{"compound": "MgAu2GeSe4", "space_group": "I-42m", "method": "HSE06", "theoretical band gap [eV]": 0.16}
{"compound": "LiAg2TaSe4", "space_group": "I-4", "method": "HSE06", "theoretical band gap [eV]": 1.96}
{"compound": "CsCl-type RhIn", "method": "MS2", "theoretical band gap [eV]": 0.00}
{"compound": "ordered Cs0.5Rb0.5O", "space_group": "C2/c", "method": "HSE06", "theoretical band gap [eV]": 3.30}
{"compound": "Ti4PbSn", "space_group": "P-6m2", "method": "r2SCAN", "theoretical band gap [eV]": 0.00}
{"compound": "tetragonal perovskite KNbO3", "system": "+2% biaxial strain in (110), no Poisson relaxation", "method": "DD-RSH-CAM", "theoretical band gap [eV]": 3.76}
{"compound": "Fe7Ni2", "space_group": "P-3m1", "system": "(0001) in-plane biaxial strain of +1.2%", "method": "BEEF-vdW", "theoretical band gap [eV]": 0.00}
{"compound": "MnCo2B4", "space_group": "Immm", "method": "HISS", "theoretical band gap [eV]": 0.00}
{"compound": "Mg2SnTe4", "space_group": "I-42m", "method": "DD-PBE0", "theoretical band gap [eV]": 1.81}
{"compound": "SrMgPd2Zn", "space_group": "I-4m2", "method": "r2SCAN+SOC", "theoretical band gap [eV]": 0.00}
{"compound": "CaNbVO6", "space_group": "P-1", "system": "P-1 configuration, 33% heteroatomic pairs", "method": "HSE06", "theoretical band gap [eV]": 4.42}
{"compound": "LaPdPb", "space_group": "P-6m2", "system": "on the lattice of LaPdGa", "method": "PBEsol", "theoretical band gap [eV]": 0.00}